Calculated properties

missing O atom near the interface of amorphous Y$_2$O$_3$ with amorphous SiO$_2$, 4-coordinated site (all Y) in amorphous Y$_2$O$_3$, 2.7 Å away from interface 1
functional: DFT (r2SCAN)
remark: one site in one model; the glass itself may hold the carrier; the defect moves or rebonds away from this site; a lower structure may be missing; the same calculation in HSE06 missed its lab check
(+2/0) charge transition level above the VBM of amorphous Y$_2$O$_3$: 3.28 eV

initially bare amorphous InGaZnO$_4$ surface modified by 7.7 added HF per nm², recoil ejection of InF from the surface, InF given 8.361 eV along the outward surface normal as one unit, bound by 3 In-O and 2 In-F bonds, In 1.80 Å beneath the top atom, 1.16 nm² cell, T = 0 K, one MD run, leaving fragment counted as the kicked atoms and any ligands that stayed on them, without those that detached
functional: r2SCAN molecular dynamics
remark: may be off, as the trajectory didn't conserve energy well; a learned potential made the glass
Δz of the departing fragment at 14.8 fs: 0.50 Å
Δz of the departing fragment at 32.8 fs: 1.04 Å
Δz of the departing fragment at 53.8 fs: 1.52 Å
Δz of the departing fragment at 83.8 fs: 2.02 Å
Δz of the departing fragment at 122.8 fs: 2.51 Å
Δz of the departing fragment at 181.3 fs: 3.00 Å

cubic BN, H-vacancy pair (H$_\text{i}$–V$_\text{B}$), charge -1, spin 1/2, about Cs symmetry, nucleus: N with 4 B at 1.56 to 1.58 Å, 2.43 Å from the atom with the most spin
functional: r2SCAN on HSE06 geometries
C$_Q$(¹⁴N): 0.12 MHz
integrated spin magnetization in the atom's Voronoi volume: 0.041 electrons

indium zinc oxide (amorphous, 1 In per 3 Zn), 13 non-hydroxyl O atoms (those within 4 Å of the defect) at interstitial H (charge -1; as a hydroxyl; nearest metals Zn at 2.5 Å, In at 2.5 Å, Zn at 2.6 Å, In at 2.7 Å and Zn at 2.7 Å)
functional: DFT (r2SCAN)
remark: not checked against measurements; a learned potential made the glass; it may ionize in a larger cell; metals trap two of the electrons, and in HSE06 such forms are almost never as stable as charge +1; without the cell's charged background, about 0.2 eV higher per unit of positive charge
mean initial-state chemical shift in O 1s binding energy with respect to the same sites in the defect-free host: -0.01 eV

reconstructed m-HfO$_2$(001), clean until 2.8 O per nm² were replaced by S, recoil ejection of Hf from the surface, outward normal kick, Hf site with 4 Hf-O and 2 Hf-S bonds to the surface, 1.16 Å down from the uppermost atom, 1.06 nm² surface cell at 0 K
functional: RPBE on r2SCAN geometries
remark: not checked against measurements
energy to remove a neutral Hf atom to infinity without relaxation: 19.86 eV

4H-SiC(0001) with one H adatom on each top-layer Si, reaction Si-H* + AlMe3 → Si-AlMe2* + CH4 (ligand exchange on a hydrogen-ended surface), computational cell spanning 0.98 nm^2
functional: transition-state theory on rev-vdW-DF2//r2SCAN+rVV10
remark: not checked against measurements; on the hexagonally stacked one of this polytype's two terraces
log10 of the first-order rate constant in s⁻¹ for barrier crossing from the adsorbed state at 300 °C: -1.6
log10 of the first-order rate constant in s⁻¹ for barrier crossing from the adsorbed state at 400 °C: 0.3

the aqueous cleavage of the Si-Ge bond of Si(OH)3-Ge(GeH3)3 (a cluster model of SiGe) by OH⁻, 3 further explicit waters, etchant at 1 mol/L, associative path
functional: ωB97M-V/SMD//B3LYP-D4
remark: this method missed its lab check
relative electronic energy of the product complex (separated reactants set to zero): -169.4 kJ/mol

indium zinc oxide (amorphous, 1 In per 5 Zn), O atom (bonded to 4 Zn at 1.86 to 1.97 Å), no defects, quench #6
functional: r2SCAN with semicore states
remark: such values missed their lab check; a learned potential made the glass
¹⁷O QCC (C_Q): -1.97 MHz

gallium zinc oxide (amorphous, 1 Ga per 2 Zn), O atom (bonded to 2 Ga and 1 Zn; 3.65 Å from the defect) at interstitial H (charge +1; as a hydroxyl; nearest metals Ga at 2.4 Å, Zn at 2.4 Å, Zn at 2.5 Å, Zn at 2.9 Å and Zn at 3.0 Å)
functional: DFT (r2SCAN)
remark: such values missed their lab check; a learned potential made the glass; includes a lasting rearrangement of the glass
¹⁷O QCC (C_Q): 4.49 MHz
asymmetry parameter η of the electric field gradient tensor: 0.39

diamond (111) face with all other surface sites capped by H atoms, reaction H(g) + SiH3* → SiH2* + H2(g) (abstraction by a radical) at a surface C atom, neighbouring C atom carrying H, lateral cell area 0.88 nm²
functional: r2SCAN+rVV10
transition-state interatomic distance of the H–H bond made in the reaction: 2.04 Å
R(Si-H) in the transition-state geometry, bond broken: 1.49 Å
lower bound on the imaginary mode frequency at the first-order saddle point: 118 1/cm

GaN, W in an interstitial position (W$_\text{i}$), q = +1, S = 1/2, approximate Cs symmetry
functional: r2SCAN on HSE06 geometries
integrated spin density summed over all Ga sites: 0.16 electrons
integrated spin density summed over all N sites: 0.25 electrons
integrated spin density summed over all W sites: 0.59 electrons

hexagonal La$_2$O$_3$ (P$\bar{3}$m1, no. 164), migration of the Pt interstitial, path: the lowest for long-range travel within one plane, charge +2
functional: DFT (r2SCAN)
remark: a rival form or path lies close; not checked against measurements
migration energy E$_m$ at ΔV/V$_0$ = -1.5% (hydrostatic): 1.928 eV
migration energy E$_m$ at ΔV/V$_0$ = +1.5% (hydrostatic): 1.863 eV
migration energy at -2% biaxial strain in the (001) plane: 1.821 eV
migration energy at +2% biaxial strain in the (001) plane: 1.873 eV
E$_m$ under [100] uniaxial stress at -1% strain (most favourable orientation): 1.849 eV
E$_m$ under [100] uniaxial stress at +1% strain (most favourable orientation): 1.858 eV

the gas-phase protolysis BH2Br + H2 → BH3 + HBr
functional: transition-state theory with Eckart tunneling on r2SCAN-D4//ωB97X-D3(BJ)
remark: the same calculation in ωB97M-V missed its lab check on rates
log10 rate constant (cm3 molecule-1 s-1, 100 °C, high-P limit): -22.9
log10 rate constant (cm3 molecule-1 s-1, 200 °C, high-P limit): -20.5
log10 rate constant (cm3 molecule-1 s-1, 300 °C, high-P limit): -18.9
log10 rate constant (cm3 molecule-1 s-1, 400 °C, high-P limit): -17.9

amorphous In-Ga-Zn oxide (In:Ga:Zn = 2:1:3), O atom (bonded to 1 In, 1 Ga and 1 Zn; 3.11 Å from the defect) at interstitial H (charge -1; as a hydroxyl; nearest metals Zn at 2.6 Å, Zn at 2.6 Å, In at 2.6 Å, In at 2.8 Å and In at 2.8 Å)
functional: LAK on r2SCAN geometries
remark: such values missed their lab check; a learned potential made the glass; it may ionize in a larger cell; metals trap two of the electrons, and in HSE06 such forms are almost never as stable as charge +1; includes a lasting rearrangement of the glass
¹⁷O QCC (C_Q): 4.88 MHz

GaAs, Li-Cu pair (Li$_\text{i}$–Cu$_\text{Ga}$), charge -1, atom: Cu with 4 As at 2.32 to 2.42 Å and 1 Li at 2.38 Å, part of the defect
functional: r2SCAN ΔSCF
remark: such values missed their lab check, which had only other elements; one k-point can split like atoms by about 0.3 eV
Cu 2p core-level shift with respect to Cu_Ga in the -2 charge state: 0.49 eV
initial-state Cu 2p binding-energy shift with respect to the Cu_Ga defect with charge -2: 0.40 eV
core-hole screening contribution to the Cu 2p binding-energy shift with respect to substitutional Cu_Ga with charge -2: 0.09 eV

anatase TiO$_2$ (I4$_1$/amd, no. 141), Ni substituting for Ti (NiTi), total magnetic moment 0 μB for q = 0 and 1 μB for q = -1
functional: DFT (r2SCAN)
remark: the same atoms are lower as another defect
ΔQ (0/-1): 1.22 amu^½ Å
maximum atomic displacement between charge states 0 and -1: 0.09 Å